Computed values

We ran rev-vdW-DF2 on single Ga adatom on a free-standing pristine 1H-NbS2 monolayer (at the transition state for crossing the sheet) and found that its distance from the sheet's mid-plane is 0.73 Å, its Bader charge of Ga is 0.73 e, its Hirshfeld moment of Ga is 0.00 μB, its net spin moment is 0 μB, its shortest Ga-S distance is 2.19 Å and its shortest Ga-Nb distance is 2.58 Å. We ran r²SCAN+rVV10 on single-atom Re on a free-standing graphene monolayer with a C divacancy (in its adsorbed configuration) (remark: this method missed its lab check) and found that its distance from the sheet's mid-plane is 0.84 Å. When Pd adatom on freestanding N-doped divacancy graphene with 4 N atoms substituted at the vacancy edge (in its adsorbed configuration) is calculated with r²SCAN+rVV10 (remark: this method missed its lab check), the distance from the sheet's mid-plane is 0.00 Å. We ran r²SCAN+rVV10 on one Co atom on free-standing graphene with a trivacancy (where it lands) (remark: this method missed its lab check) and found that its distance from the sheet's mid-plane is 0.24 Å. When one Ca atom on free-standing graphene with a 21.8° tilt boundary of pentagons and heptagons (at the transition state for passing through) is calculated with r²SCAN+rVV10, the distance from the sheet's mid-plane is 0.06 Å, the Bader charge of Ca is 1.35 e, the Hirshfeld moment of Ca is 0.00 μB, the net spin moment is 0 μB, the shortest Ca-C distance is 2.02 Å and the deformation energy of the sheet is 10.00 eV. When single Sn adatom on suspended monolayer 1H (trigonal prismatic) MoS2 with one Mo site occupied by Nb (in its adsorbed configuration) is calculated with r²SCAN+rVV10 (remark: this method missed its lab check), the distance from the sheet's mid-plane is 3.56 Å. When single antimony adatom on suspended monolayer GaS without defects (at the transition state for crossing the sheet) is calculated with r²SCAN+rVV10, the distance from the sheet's mid-plane is 0.15 Å, the Bader charge of Sb is 0.15 e, the Hirshfeld moment of Sb is 0.27 μB, the net spin moment is 1 μB, the shortest Sb-S distance is 2.57 Å and the shortest Sb-Ga distance is 2.61 Å. When one Li atom on a free-standing 1H-MoTe2 monolayer with a top-bottom Te vacancy pair at the closest possible separation (at the transition state for crossing the sheet) is calculated with r²SCAN+rVV10, the distance from the sheet's mid-plane is 1.87 Å, the Bader charge of Li is 0.89 e, the Hirshfeld moment of Li is 0.03 μB, the net spin moment is 1 μB, the shortest Li-Mo distance is 2.96 Å and the deformation energy of the sheet is 2.31 eV. When one Mg atom on free-standing pristine monolayer GaS (at the transition state for passing through) is calculated with r²SCAN+rVV10, the distance from the sheet's mid-plane is 0.08 Å, the Bader charge of Mg is 1.58 e, the Hirshfeld moment of Mg is 0.01 μB, the net spin moment is 0 μB, the shortest Mg-S distance is 2.37 Å and the shortest Mg-Ga distance is 2.65 Å. We ran r²SCAN+rVV10 on one Pd atom on free-standing monolayer 1H-MoS2 with two S vacancies, one in each face and as close as they can be (at the transition state for passing through) and found that its distance from the sheet's mid-plane is 0.31 Å, its Bader charge of Pd is -0.63 e, its Hirshfeld moment of Pd is 0.00 μB, its net spin moment is 0 μB, its shortest Pd-Mo distance is 2.28 Å and its deformation energy of the sheet is 3.99 eV. When single Mo atom on free-standing graphene with a C monovacancy whose 3 edge atoms are substituted by N (in its adsorbed configuration) is calculated with r²SCAN+rVV10 (remark: this method missed its lab check), the distance from the sheet's mid-plane is 1.34 Å. When a single Li adatom on suspended graphene containing a H-passivated divacancy, one H on each of its 4 edge atoms (at the transition state for crossing the sheet) is calculated with r²SCAN+rVV10, the distance from the sheet's mid-plane is 0.00 Å, the Bader charge of Li is 0.88 e, the shortest Li-H distance is 1.73 Å, the shortest Li-C distance is 2.12 Å and the deformation energy of the sheet is 0.71 eV. When a single Ni adatom on free-standing pristine monolayer 1H-MoS2 under 4% biaxial tensile strain (at the transition state for crossing the sheet) is calculated with r²SCAN+rVV10, the distance from the sheet's mid-plane is 0.00 Å, the Bader charge of Ni is 0.23 e, the Hirshfeld moment of Ni is 0.00 μB, the net spin moment is 0 μB, the shortest Ni-Mo distance is 2.25 Å and the shortest Ni-S distance is 2.44 Å. When Cr single atom on free-standing 1L h-BN with a four-atom vacancy cluster (one N plus three neighbours) whose 6 rim atoms are substituted by O (in its adsorbed configuration) is calculated with r²SCAN+rVV10 (remark: this method missed its lab check), the distance from the sheet's mid-plane is 1.51 Å. When one Ti adatom on free-standing monolayer 1H-MoS2 carrying a columnar O double substitution of S (at the transition state for crossing the sheet) is calculated with r²SCAN+rVV10, the distance from the sheet's mid-plane is 0.62 Å, the Bader charge of Ti is 1.69 e, the Hirshfeld moment of Ti is 0.00 μB, the net spin moment is 0 μB, the shortest Ti-O distance is 1.84 Å and the shortest Ti-Mo distance is 2.48 Å. When one Ti atom on free-standing pristine monolayer 1T-PtS2 (where it lands) is calculated with r²SCAN+rVV10 (remark: this method missed its lab check), the distance from the sheet's mid-plane is 1.22 Å. When one Al atom on defect-free freestanding single-layer 1T-PtS2 (at the transition state for crossing the sheet) is calculated with r²SCAN+rVV10, the distance from the sheet's mid-plane is 2.52 Å, the Bader charge of Al is 1.45 e, the Hirshfeld moment of Al is 0.27 μB, the net spin moment is 1 μB, the shortest Al-S distance is 2.34 Å and the deformation energy of the sheet is 0.35 eV. We ran r²SCAN+rVV10 on a single Ni adatom on free-standing monolayer h-BN with one B monovacancy under 4% biaxial tensile strain (in its adsorbed configuration) (remark: this method missed its lab check) and found that its distance from the sheet's mid-plane is 0.58 Å. We ran r²SCAN+rVV10 on single Hf adatom on a free-standing pristine 1H-MoSe2 monolayer (at its most stable site) (remark: a lower state that displaces an atom of the sheet isn't counted) and found that its distance from the sheet's mid-plane is 0.00 Å, its Bader charge of Hf is 1.67 e, its Hirshfeld moment of Hf is 0.00 μB, its net spin moment is 0 μB, its shortest Hf-Se distance is 2.50 Å and its shortest Hf-Mo distance is 2.50 Å. When one Pd atom on free-standing pristine monolayer 1T-HfSe2 (where it lands) is calculated with r²SCAN+rVV10 (remark: this method missed its lab check), the distance from the sheet's mid-plane is 2.00 Å. We ran r²SCAN+rVV10 on one Ti adatom on unsupported monolayer graphene bearing a divacancy in the 555-777 configuration (in its adsorbed configuration) (remark: this method missed its lab check) and found that its distance from the sheet's mid-plane is 1.51 Å. We ran r²SCAN+rVV10 on single bismuth adatom on suspended monolayer GaS without defects (at the transition state for crossing the sheet) and found that its distance from the sheet's mid-plane is 0.12 Å, its Bader charge of Bi is 0.14 e, its Hirshfeld moment of Bi is 0.17 μB, its net spin moment is 1 μB, its shortest Bi-S distance is 2.68 Å and its shortest Bi-Ga distance is 2.71 Å. When one Ti atom on a free-standing 1H-MoTe2 monolayer with a top-bottom Te vacancy pair at the closest possible separation (in its adsorbed configuration) is calculated with r²SCAN+rVV10 (remark: this method missed its lab check), the distance from the sheet's mid-plane is 1.79 Å. When single Cs adatom on a free-standing pristine 1H-MoSe2 monolayer (in its adsorbed configuration) is calculated with r²SCAN+rVV10 (remark: this method missed its lab check), the distance from the sheet's mid-plane is 4.59 Å.